Computed values

[r²SCAN+rVV10] FePt6Cu (Fm-3m), neutral Fe vacancy, 32-atom cell (remark: not the ground state): N(E) within ~0.4 eV of EF = 0.828 states/eV per atom, spin polarisation near the Fermi level = -8.51 %, largest local spin magnetic moment μ_spin = 3.531 Bohr magnetons
[WC] MgRh2Al (P4/mmm), (110) surface, 4.2 Å film: N(E) within ~0.2 eV of EF = 0.623 states/eV per atom
[rVV10] S6Se2Sn3Zr (P3m1, no. 156), substitutional Te impurity at the Se site (next to 3 Zr), 1/6 substitution: substitution energy E_sub = 0.77 eV
[DFT (LDA)] ordered MnPt5As0.5P0.5 (I4/mmm, no. 139): magnetic moment = 0.63 Bohr magnetons per atom
[PET-MAD-S 1.6 (machine-learned potential)] Nb5S4 (I4/m, no. 87): lowest optical-branch frequency at the BZ center (negative for an imaginary mode) = 117.8 1/cm
[DFT-HSE06] ordered Ba0.5Sr0.5Te(110) surface (P4/mmm, no. 123), 6.8 Å slab: electron affinity χ = 2.22 eV
[DFT-PBEsol] BRu3Ta (Pm-3m, no. 221): N(E) within ~0.4 eV of EF = 0.306 states/eV per atom
[DFT-HSE06] andalusite (Al2O5Si), substitutional Fe impurity at the Al site (5-fold site), 1/16 substitution: computed max. energy gap near EF = 4.165 eV, computed highest occupied to lowest unoccupied eigenvalue gap = 4.165 eV, total spin moment per cell = 5 Bohr magnetons, largest local spin magnetic moment μ_spin = 4.078 Bohr magnetons [expt.: undoped Al2O5Si (andalusite, Pnnm): band gap 9.2 eV (300 K, normal-incidence specular reflectance)]
[HSE12] ordered Y2AgIn0.5Ga0.5 (R-3m, no. 166): computed energy band gap = 0.00 eV
[DFT-PBEsol] Br4FeNa2 (Cmmm, no. 65): incompressibility = 17 GPa
[r²SCAN+D3(BJ)-ATM] Ta2V3W (R-3m, no. 166), neutral Ta-on-vanadium antisite, supercell size: 24 atoms: N(E) within ~0.4 eV of EF = 0.632 states/eV per atom
[optPBE-vdW] Ba3MnN3(0001) surface (P63/m, no. 176), 13.6 Å slab: magnetic moment = 0.12 Bohr magnetons per atom
[DFT-r2SCAN] Cl6PtTl2(111) surface (Fm-3m, no. 225), 22.4 Å slab: electron affinity χ = 5.17 eV
[SOGGA] AuCaCuSe4Si (C2, no. 5): ΔHf = -0.60 eV per atom
[PET-OMat-S (machine-learned potential)] CuRuZn2 (Fm-3m, no. 225): incompressibility = 150 GPa
[DFT-HSE06] Ga3Mg3PdPt2(10-10) surface (P-62m, no. 189), 6.0 Å slab: computed energy band gap = 0.00 eV